Simulation summary

With DFT-r2SCAN, we obtain for B solute at the fcc Cu Σ5 (001) twist grain boundary (solute concentration at the boundary of 1 atom/0.64 nm²) (remark: this method missed its lab check) an E_seg,min (from a bulk Cu interstitial site, negative if bound) of -1.58 eV.